Calculated properties

## CrSiTe3 (R-3, no. 148), sheet, 2 layers
r2SCAN+D3(BJ) results
energy of cleavage: 0.34 J m-2

## Hf2SnSe5Te (Cm, no. 8), sheet, 2 layers
rVV10 results
energy of cleavage: 0.38 J m-2

## Co2AsTe2 (P6_3/mmc, no. 194), sheet, 2 layers
r2SCAN+rVV10 results
remark: doubtful
energy of cleavage: 0.41 J m-2

## CuAsO2 (P-1, no. 2), sheet, 3 layers
r2SCAN+D3(BJ) results
energy of cleavage: 0.46 J m-2

## TaSn2SSe5 (Cm, no. 8), sheet, 2 layers
r2SCAN+D3(BJ)-ATM results
energy of cleavage: 0.26 J m-2

## BaBi2O4 (R-3m), sheet, 3 layers
HSE06+D3 results
energy of cleavage: 0.22 J m-2

## GeS (P3m1, no. 156), sheet, 1 layer
LDA results
energy of cleavage: 0.23 J m-2

## HfPtSe2Te2 (Cm, no. 8), sheet, 3 layers
r2SCAN+D3(BJ) results
energy of cleavage: 0.39 J m-2